First-principles data

formula & symmetry & method & result \\
\hline
BiCoS & Pmn2$_{1}$ & r²SCAN & volume 18.2 Å3/atom \\
Cu$_{3}$Mg$_{2}$S$_{4}$Te & R3m & LDA & density of electronic states g(E) within roughly 0.2 eV on either side of the Fermi level 0.653 states/eV per atom \\